First-principles data

Calculations on Pb3BeS4 in #121 with HSE06 hybrid DFT yield an effective mass of electrons of 0.82 mₑ.
Calculations on Al3Ga4Sb3As4 in #44 with SevenNet-0 (machine-learned potential) yield a lowest Γ-point phonon frequency excluding acoustic modes (imaginary reported as negative) of 32.12 1/cm.